First-principles data

[PET-OMAD-S (machine-learned potential)] BeTe [F-43m], (110) surface, 13.9 Å film: surface energy σ = 0.51 J m-2
[r²SCAN+rVV10] W2Ag [Fmmm], (001) surface, 6.9 Å film: surface energy σ = 4.38 J m-2
[r²SCAN+D3(BJ)-ATM] TiIrO₄ [Cmmm, #65], (100) surface, slab thickness = 9.5 Å: surface energy σ = 1.75 J m-2
[SevenNet-0 (machine-learned potential)] Li₂ClF [P4/mmm, #123], (110) surface, slab thickness = 11.8 Å: surface energy σ = -0.10 J m-2
[Stillinger-Weber (force field)] zinc-blende ZnSe [F4̄3m, #216], (110) surface, slab thickness = 15.9 Å: surface energy σ = 0.95 J m-2; vs experiment: surface energy 0.6 J/m² ((110) face, fracture energy, fracture experiments)
[r2SCAN meta-GGA] ordered Sc₀.₅Ga₀.₅N [R3̄m, #166], (101̄0) surface, slab thickness = 3.6 Å: surface energy σ = 1.86 J m-2
[DFT (PBEsol)] WCoSi [Pnma, #62], (100) surface, slab thickness = 9.0 Å: surface energy σ = 3.56 J m-2
[DFT (PBE)] ordered GaAs₀.₈Sb₀.₂ [Cm, #8], (010) surface, slab thickness = 8.3 Å: surface energy σ = 0.51 J m-2
[DFT (PBEsol)] ε-Ag₃Sn [Pmmn, #59], (100) surface, slab thickness = 9.5 Å: surface energy σ = 0.76 J m-2
[DFT (PBEsol)] GaBNSb [P3m1, #156], (112̄0) surface, slab thickness = 3.4 Å: surface energy σ = 0.18 J m-2
[DFT-LDA] rutile TiO2 [P42/mnm], (110) surface, 12.9 Å film: surface energy σ = 0.75 J m-2; vs experiment: TiO2 (rutile, P42/mnm): mean surface energy 2.2 J/m² (calorimetry)
[DFT (PBEsol)] In₂GaP₃ [Imm2, #44], (010) surface, slab thickness = 6.1 Å: surface energy σ = 0.79 J m-2
[DFT (PBEsol)] ordered W₀.₂Mo₀.₈C [Amm2, #38], (010) surface, slab thickness = 14.5 Å: surface energy σ = 3.77 J m-2
[SevenNet-l3i5 (machine-learned potential)] Sc₃In₂GaN₆ [C2/m, #12], (100) surface, slab thickness = 9.7 Å: surface energy σ = 1.49 J m-2
[DFT (PBE)] CoNiGeSi [Pmc2₁, #26], (010) surface, slab thickness = 11.6 Å (remark: doubtful: it includes the strain energy of another functional's geometry): surface energy σ = 2.15 J m-2
[DFT (PBEsol)] CsNdTe₂ [R3̄m, #166], (112̄0) surface, slab thickness = 4.6 Å (remark: not the ground state): surface energy σ = 0.35 J m-2